crystalline W3YN4 deposited on a-HfO2, with 4.5 interfacial O atoms per nm² | r²SCAN (remark: a learned potential made the glass) | work function of the parted electrode 4.551 eV
TiGa3 deposited on SiGe (001) | r²SCAN | interface energy 1.09 J/m²